At the WC level, NOSrY (P4/mmm, No. 123) shows a calculated smallest direct gap of 0.557 eV.

At the r2SCAN level, MgCr2O5 (Cmcm) shows a lattice constant a of 3.601 Å, a lattice constant b of 9.927 Å, a lattice constant c of 11.10 Å, a density of 3.488 g/cm³ and a mean distance to the nearest neighbour of 1.788 Å.

At the HSE06 level, H4PtSr2 (I4/mmm, No. 139) (+2% isotropic strain within the (001) plane) (remark: without LO-TO splitting) shows a highest zone-center phonon frequency of 2056 cm⁻¹.

According to HSE06, Au3InAl2 (P4/mmm) has a formation energy of -0.20 eV per atom.

According to HSE06, Cd2HgMg2S5 (I-4m2, No. 119) (P = 1.5 GPa) has a calculated band gap of 2.19 eV.

At the r2SCAN level, Ba5S3SeTe (Cm, No. 8) (remark: doubtful) shows a hole mass (harmonic mean over directions) of 0.593 m_e.

At the PBEsol level, AuTiZr (I4mm, No. 107) (remark: without LO-TO splitting) shows a highest zone-center phonon frequency of 256 cm⁻¹.

According to PBEsol, TlCu2NbS4 (Ama2) has a mean electronic relative permittivity of 7.574 and a long-wavelength refractive index (mean over directions) of 2.752.